DFT results

ScYN2 [P-3m1] by PET-OMAD-S (machine-learned potential) -> C44 142.1 GPa, ν_VRH 0.194, longitudinal sound velocity vl (polycrystalline) 8.281 km s⁻¹, shear sound speed (polycrystalline) 5.103 km s⁻¹, θD^el 718.6 K
Be2CuInS4 [I-42m] by DFT-PBEsol -> volume 17.2 Å3/atom
Co2Al3 [P-3m1] by MACE-MPA-0 (machine-learned potential) -> lowest q = 0 optical phonon frequency ν_opt (minus sign if imaginary) 176.8 1/cm
ZrTiAgIn [P4mm] by DFT-PBEsol -> volume 18.8 Å3/atom
SrMgGaGe2 [I-4m2] by DFT-r2SCAN -> volume 22.4 Å3/atom
CrNi5 [F-43m] by SevenNet-0 (machine-learned potential) (remark: not the ground state) -> bulk modulus 167 GPa
Lu2OSeF2 [R-3m] by SevenNet-l3i5 (machine-learned potential) (remark: without LO-TO splitting) -> highest optical phonon frequency at Γ 493 1/cm
Cd4Al2AsPN8 [Pm] by mBEEF -> me* 0.24 m_e
ScSbNi2O6 [R3], ε_biax = -1.5% in the (11-20) plane, all other strains zero by r2SCANh (remark: not the ground state) -> calculated Eg 3.96 eV
TaCoSi [F-43m] by DFT (LDA) -> volume 14.2 Å3/atom
Sr3Li [Pm-3m] by WC (remark: doubtful: it includes the strain energy of another functional's geometry) -> ΔE_mix vs. Fm-3m Sr and Fm-3m Li 65.63 meV atom⁻¹
3R-WS2 [R3m], uniaxially strained by +3.6% along [11-20] by HSE06+D3(BJ) -> calculated Eg 1.38 eV [lab value: unstrained WS2 (3R, R3m): optical gap 2.07 eV]
ScZr4TiSi4 [P4/m] by PET-OMat-S (machine-learned potential) -> C44 103.3 GPa, ν_VRH 0.240, longitudinal sound velocity vl (polycrystalline) 6.595 km s⁻¹, shear sound speed (polycrystalline) 3.855 km s⁻¹, θD^el 483.1 K
Ti6Nb2PdPt3 [I4mm] by DFT-r2SCAN -> volume 16.1 Å3/atom
Cu3S2 [R32] by DFT-PBEsol -> mean density of states in a window of roughly ±0.2 eV centred on EF 1.005 states/eV per atom
K3NaN4I2 [Cm] by optB88-vdW -> calculated Eg 0.00 eV